DFT results

At the rev-vdW-DF2 level, WF6 adsorbed on Si-terminated tetragonal WSi2(112) shows a shortest F–Si bond length between adsorbate and surface of 1.73 Å and a maximum W-F bond length within the adsorbate of 2.27 Å.
According to r2SCAN+rVV10, atomic F adsorbed on α-quartz SiO2(0001) with 9.7 geminal silanols per nm² (coverage 0.70 per nm²) (remark: a bond of the surface opens) has a shortest bond from adsorbate F to surface Si of 1.60 Å and a min. d(H···F), H-bond with surface O-H as the donor of 1.90 Å.
According to rev-vdW-DF2, fluorine adatom on silicon-precovered rhodium (111) (15.9 × 10¹⁴ Si atoms/cm²) (1.01 nm² cell) has a shortest F–Si bond length between adsorbate and surface of 1.62 Å.
According to r2SCAN+rVV10, HF/β-Si₃N₄(10-10) (clean surface) (coverage 0.76 per nm², intact) (remark: at best metastable, as a reacted form is lower in r2SCAN+rVV10) has a shortest bond from adsorbate F to surface Si of 1.99 Å and a largest adsorption-induced change in F-H bond length of 0.025 Å.
At the r2SCAN+rVV10 level, atomic F adsorbed on bare CoSi2(111), ending in a Si-Co-Si trilayer (coverage 0.91 per nm²) shows a shortest bond from adsorbate F to surface Si of 1.61 Å.
At the rev-vdW-DF2 level, F atom adsorbed on the Si-terminated TaSi₂(10-12) surface shows a shortest F–Si bond length between adsorbate and surface of 1.63 Å.
At the r2SCAN+rVV10 level, atomic F adsorbed on Si(111), with one F on each top Si atom (coverage 0.87 per nm²) (remark: an idealized termination; a bond of the surface opens) shows a shortest bond from adsorbate F to surface Si of 1.61 Å.
At the rev-vdW-DF2 level, MoF₆/Mo₃Si(110) (Si-terminated) shows a shortest F–Si bond length between adsorbate and surface of 1.74 Å, a shortest F–Mo bond length between adsorbate and surface of 2.27 Å and a maximum Mo-F bond length within the adsorbate of 2.23 Å.
According to rev-vdW-DF2, atomic F adsorbed on Si-terminated tetragonal MoSi2(112) precovered with 16.9 Si per nm² (1.24 nm² cell) (remark: the surface itself rearranges; the layer rearranges into a lower form than its reference; the layer has a lower arrangement that the search missed) has a shortest F–Si bond length between adsorbate and surface of 1.63 Å.
At the vdW-DF2 level, atomic F adsorbed on bare NiSi(010), in the setting Pnma, whose b is the shortest axis (coverage 0.89 per nm²) (remark: the thin slab distorts; the surface is metastable, as it has a lower form) shows a shortest bond from adsorbate F to surface Si of 1.65 Å.